First-principles data

With HSE06 ΔSCF, we obtain for a Zn atom (bonded to 4 O at 1.93 to 2.01 Å; 7.3 Å into the amorphous In3GaZn2O8 from the interface) in a stack of amorphous Al2O3 on amorphous In3GaZn2O8 (remark: atoms' shifts narrowly missed their lab check; one small model of the interface) a Zn 2p CLS vs. mean BE inside a-In3GaZn2O8 of -0.12 eV.
Calculations on CH2NH2_ad → CH2NH_ad + H_ad on IrSi (011) (Si-terminated, axes b < a < c) with optB88-vdW//rev-vdW-DF2 (remark: not checked against measurements) yield a surface reaction energy ΔE, each adsorbate in its own cell of 0.13 eV.
Calculations on a wurtzite-phase Al0.67Sc0.33N(0001) capacitor with SrO-terminated SrRuO3(001) top and bottom electrodes shorted together (8 cation planes thick, ordered alloy with zigzag chains of the rarer cation, cubic perovskite SrRuO3 strained to fit the film, abrupt single-domain model, polarity named as it started, planes counted from the interface that the polarization points away from) with r²SCAN+rVV10 (remark: not checked against measurements; the electrode is strained by up to 6.2%; the film didn't stay uniform, so its phase and any polarization are only the starting ones; an electrode reconstructed) yield a layer-averaged cation Bader charge (cation layer 7) of 2.22 e and a layer-averaged cation Bader charge (cation layer 8) of 2.22 e.
With rev-vdW-DF2//r²SCAN+rVV10, we obtain for the reaction HfCl4 → HfCl3* + Cl* at a full inhibitor layer of 3-hexyne (bound by hexyne → C6H9* + ½ H2; 3.4 per nm²), less one molecule per cell, on bare Co(0001) (1.47 nm² cell) (remark: not checked against measurements) a ΔEr for forming the adsorbed products from the non-interacting reactants of -0.61 eV.